ωB97M-V//ωB97X-D3(BJ) run on reaction MoOCl(OH)⁺(g) → MoCl(OH)(g) + O⁺(g) (remark: not checked against measurements) finished: dissociation energy at 0 K = 11.65 eV
DD-r²SCAN run on InGaZnO4 (indium gallium zinc oxide) (No. 10), substitutional rhenium on the gallium site, cation-ordered structure, total magnetic moment 0 μB for q = +4 and 1 μB for q = +3 (remark: an unsure charge correction; such values missed their lab check) finished: structural relaxation energy of the q = +4 state from the atomic positions of the q = +3 state = 1.00 eV, mean number of phonons emitted (Huang–Rhys factor) on relaxing in charge state +4 from the charge +3 geometry = 44, effective phonon energy ħΩ in charge state +4, along the +4/+3 configuration coordinate = 18 meV, structural relaxation energy of the q = +3 state from the atomic positions of the q = +4 state = 1.11 eV, mean number of phonons emitted (Huang–Rhys factor) on relaxing in charge state +3 from the charge +4 geometry = 44, effective phonon energy ħΩ in charge state +3, along the +4/+3 configuration coordinate = 21 meV
LDA run on SrTiO3 (perovskite, 8 f.u.) with 1 La-for-Sr and 1 Na-for-Sr substitutions, lowest-energy configuration found, zero stress, space group P-4m2, pseudocubic axes with a ≤ b ≤ c (remark: not checked against measurements) finished: length of lattice vector a = 3.834 Å, unit-cell dimension b = 3.834 Å, c lattice parameter = 3.868 Å, V_cell/Z = 56.86 Å3, mean interoctahedral B–X–B bond angle = 168.3 deg
RPBE//rev-vdW-DF2 run on acac(ads) + N2H4(ads) → Hacac(ads) + NH2NH(ads) on Mo(110), Hacac: acetylacetone (enol), acac: acetylacetonate (remark: not checked against measurements) finished: energy of reaction with all species adsorbed separately = 0.14 eV
PBEsol ΔSCF on r²SCAN+rVV10 geometries run on Ru(0001)-(2×2) with 0.25 ML of O in hcp sites, F atom (in C4F5; bonded to C, and to Ru of the surface) of reacted hexafluorobutadiene (split into F (on Ru) and C4F5 (on O and Ru)), 0.99 nm⁻² coverage (remark: not checked against measurements; other products may be lower) finished: F 1s XPS chemical shift from F in the 1.31 Å F–C bond of gas-phase C4F6 (work function of the adsorbate-free surface added) = -4.00 eV
r²SCAN + T-matrix and Boltzmann transport run on monoclinic gallia, substitutional selenium on the oxygen site, neutral defect on the three-coordinate oxygen site adjoining two Ga-centered octahedra, averaged over crystal directions (remark: this method missed its lab check) finished: n_defect for a 10% reduction in κL at 300 K = 7e+19 cm^-3
rev-vdW-DF2 run on surface reaction Al(N(CH3)2)3Cl(ads) → Al(N(CH3)2)2Cl(ads) + N(CH3)2(ads) on Al3Sc(111) with mixed Al/Sc termination (remark: this method missed its lab check) finished: ETS − EIS, with the adsorbed reactant as initial state = 0.63 eV
LAK on r²SCAN geometries run on amorphous oxide with a metal composition of In:Ga:Zn = 3:1:1, O atom (bonded to 4 In at 2.09 to 2.40 Å), pristine, quenched model 4 (remark: such values missed their lab check; a learned potential made the glass) finished: ¹⁷O quadrupole coupling C_Q (eQV_zz/h) = 2.41 MHz
HSE06 on r²SCAN geometries run on amorphous In-Zn oxide (In:Zn = 5:1), O atom (bonded to 4 In at 2.10 to 2.38 Å), defect-free, quenched sample 1 (remark: such values missed their lab check; a learned potential made the glass) finished: ¹⁷O quadrupole coupling C_Q (eQV_zz/h) = 2.17 MHz
DD-r²SCAN run on monoclinic HfO2 (P21/c), F on O's site next to Si on Hf's site, in its lowest form at each charge (remark: not checked against measurements) finished: V_rel (q = 0) = 2.2 Å3
r2SCAN run on ZrO2 + 6.25 at.% Yb (cation basis), orthorhombic Pbca, antipolar, with 1.56% of O sites empty to balance the dopant charge, fully relaxed, single Zr30Yb2O63 SQS (remark: not checked against measurements; 4f levels left out) finished: calculated band gap (counting any defect levels) = 3.89 eV
ωB97M-V//ωB97X-D3(BJ) run on gas-phase oxidative addition IrCp(CO) + H2O → IrHCp(OH)(CO) finished: Eckart tunneling correction factor for the highest transition state on the singlet pathway at 100 °C = 1, Eckart tunneling correction factor for the highest transition state on the singlet pathway at 200 °C = 1, Eckart tunneling correction factor for the highest transition state on the singlet pathway at 300 °C = 1, Eckart tunneling correction factor for the highest transition state on the singlet pathway at 400 °C = 1
r2SCAN run on Cu (Fm-3m), Mn on Cu's site at the top of the slip by 1/6[11-2] on (111) finished: m_Mn at the fault-plane nearest site = 3.90 μB, local magnetic moment on Mn in the bulk-like region away from the fault = 3.86 μB
ωB97M-V/C-PCM//B3LYP-D4 run on combined attack of HF and H3O⁺ on an In(OH)2(H2O)-OIn(OH)2(H2O) cluster representing In2O3 with In–O bond rupture in aqueous medium, 1 M pre-complexed etchant, +3 explicit H2O, new metal-ligand bond forms first (remark: this method missed its lab check; the change with temperature is unreliable; the metal has fewer neighbors than in many solids, so may react far more easily than its film; the metal may hold too few waters; ωB97M-V's barriers on metals are below measured ones; forms with a further bridge, which can be much lower, were left out) finished: log10 of the reaction rate per bond in 1/s from the Eyring equation at 80 °C with the preassociated etchant complex at 1 M = 2.2
PBEsol run on Rh (Fm-3m), adsorbed atomic O on the (111) surface, unreconstructed, with the B step (close-packed, with a triangular microfacet), on the vicinal (332) surface with terraces 12.3 Å wide, one O per 8.0 Å of step, with O in the terrace's middle, in an hcp hollow, bonded to 3 Rh of the terrace (remark: converged only to about 0.04 eV) finished: ΔΦ relative to the clean surface = 0.13 eV
B2GP-PLYP-D3(BJ)//ωB97X-D3(BJ) run on the gas-phase dissociative ionization e⁻ + HfF(NMe2)2 → Hf(NMe2)2⁺ + F + 2 e⁻ (remark: not checked against measurements) finished: thermochemical threshold at 0 K = 12.44 eV
r2SCAN run on wurtzite-type GaN with lutetium substituted on 33.3% of the cation sites, unstressed, one Ga32Lu16N48 SQS, +P to −P along the lowest unconstrained path located, 48 f.u. switched (remark: not checked against measurements) finished: transition-state energy for polarization switching, relative to the initial polar state = 68.6 meV per formula unit
r2SCAN run on B2 CuBe (remark: not checked against measurements) finished: G/A (ballistic) across (001) = 1.14 ×10¹⁵ S/m², G/A (ballistic) across (110) = 1.16 ×10¹⁵ S/m², G/A (ballistic) across (111) = 1.23 ×10¹⁵ S/m², direction-averaged specific Sharvin conductance = 1.18 ×10¹⁵ S/m²
r2SCAN run on β-trisilicon tetranitride, substitutional niobium on the silicon site, net magnetization 0 μB (q = +1), 1 μB (q = 0) (remark: such values missed their lab check) finished: full width at half maximum of the emission band at 0 K for electron capture at charge +1 = 0.52 eV, PL FWHM (0 K, hole capture, initial charge 0) = 0.53 eV
RPBE//rev-vdW-DF2 run on Ta(CH3O)2(NH)* → Ta(CH3O)2N* + H* on the N-terminated ε-TaN(10-11) surface (remark: this method puts whole depositions too far uphill) finished: energy of reaction with all species adsorbed separately = -0.64 eV
LAK on r²SCAN geometries run on amorphous oxide with a metal composition of In:Ga:Zn = 1:2:1, Ga atom (bonded to 4 O; 2.99 Å from the defect) at interstitial H (charge +1; as a hydroxyl; nearest metals Ga at 2.4 Å, Ga at 2.4 Å, Zn at 2.4 Å, Ga at 2.7 Å and Zn at 2.9 Å) (remark: such values missed their lab check; a learned potential made the glass) finished: C_Q(⁷¹Ga) = 19.9 MHz
ωB97M-V/SMD//B3LYP-D4 run on Si-H bond oxidation by H2O2 in water (SiGe cluster model Si(GeH3)2(SiH3)-H), 3 additional explicit water molecules, 1 M etchant, stepwise oxidation (remark: this method missed its lab check; the change with temperature is unreliable) finished: Gibbs energy of activation at 80 °C taken as the largest increase from the reactants or any preceding minimum = 153.9 kJ/mol, log10 of the Eyring rate constant per bond (s⁻¹) at 80 °C and 1 M etchant = -9.9
rev-vdW-DF2//r²SCAN+rVV10 run on GaN(0001), with OH on three in four of the top Ga atoms and H2O on the rest, reaction O-H* + Hf(NMe2)4 → O-Hf(NMe2)3* + HNMe2 (first ligand exchange), 1.05 nm² cell (remark: r2SCAN+rVV10 missed its lab check on barriers; a barrierless path may exist; a lower path may exist; the polar slab has an unscreened field) finished: Ea from the adsorbed state = 0.39 eV, ΔE‡ measured from the infinitely separated reactants = -0.47 eV
a collision-limit estimate on ωB97M-V//PBE0-D3(BJ) with Lindemann falloff run on gas-phase reaction SiClF3 → SiF3 + Cl (remark: not checked against measurements) finished: log₁₀ kub (s⁻¹), upper bound at T = 300 °C and p(N2) = 100 Pa = -28.8
a collision-limit estimate on ωB97M(2)//PBE0-D3(BJ) run on the gas-phase reaction Sr(hfac)2 → Sr(hfac) + hfac, hfac: hexafluoroacetylacetonato (remark: not checked against measurements) finished: upper-limit estimate of log10(k∞ / s⁻¹) at T = 200 °C = -38.1, upper-limit estimate of log10(k∞ / s⁻¹) at T = 300 °C = -27.7, upper-limit estimate of log10(k∞ / s⁻¹) at T = 400 °C = -20.4
transition-state theory on r²SCAN-D4//PBE0-D3(BJ) run on gas-phase reaction SnMe3(nBu) → SnHMe3 + C4H8, C4H8: 1-butene (remark: not checked against measurements) finished: log10 of the HPL rate constant k∞ in s⁻¹ at 200 °C = -19.0, log10 of the HPL rate constant k∞ in s⁻¹ at 300 °C = -13.3, log10 of the HPL rate constant k∞ in s⁻¹ at 400 °C = -9.3
HSE06 run on F-for-O substitution in the amorphous HfO2 layer of an Ru(0001)-electrode stack, 3.0 Å from the electrode's outer plane at interface 1, in the amorphous HfO2, at a site bonded to 3 Hf + 1 Ru, 10.5×10¹³ per cm² (remark: one site in one model; the defect moves or rebonds away from this site; includes another atom's leaving its site; run without spin) finished: ΔN_Bader of the electrode due to the defect (positive for electrons gained) = 0.35, Bader partial charge of F = -0.82 e
ωB97X-D3(BJ) run on gaseous BMe3(NMe3), name: trimethyl(trimethylamine)boron finished: B–C distance (center to ligand) = 1.627 Å, R_B–N = 1.740 Å, ∠C–B–C = 112 deg, C–B–N valence angle = 107 deg
r²SCAN+rVV10 run on wurtzite AlN co-doped with Ca (12.5% of cation sites) and Ge (12.5% of cation sites), stress-free, Al36Ca6Ge6N48 SQS supercell, one configuration, monodomain (remark: not checked against measurements) finished: elastic constant C11 = 324 GPa, elastic constant C12 = 133 GPa, elastic constant C13 = 105 GPa, elastic constant C33 = 313 GPa, elastic constant C44 = 95 GPa
r2SCAN run on MoN (Pnma), dissolved Ti, rich limits set by the pure elements or spontaneous vacancies, ignoring other compounds (remark: this method missed its lab check; the perfect host can distort, which makes this less sure; this route is in doubt) finished: Mo-rich equilibrium activation enthalpy of diffusion via V_Mo, with its most stable site as the zero of energy = 3.60 eV, activation energy for Mo-vacancy-mediated diffusion at equilibrium under N-rich conditions, referenced to the most stable site = 2.57 eV
HSE06 on r²SCAN geometries run on B-doped diamond (Fd-3m) with [B] = 2.8×10²¹ cm⁻³ (1.56 at.% on C sites), regularly spaced neutral dopants, constrained to the pristine r2SCAN cell, no SO coupling (remark: not checked against measurements) finished: dopant scattering strength for holes 0.72 eV from the band edge at scattering vector 0.88 Å⁻¹, as rms matrix element times cell volume = 3 eV Å³
HSE06 run on sinoite (disilicon dinitride oxide), substitutional tin on the silicon site, charge -1, spin 1/2, about C1 symmetry, nucleus: Si with 1 O at 1.61 Å and 3 N at 1.66 to 1.75 Å, 3.07 Å from the atom with the most spin (remark: this charge is never the stable one; the isotropic part lacks core polarization) finished: ²⁹Si principal hyperfine coupling constant (smallest in magnitude) = 2.76 MHz, ²⁹Si principal hyperfine coupling constant (intermediate in magnitude) = 6.52 MHz, ²⁹Si principal hyperfine coupling constant of largest magnitude = 7.48 MHz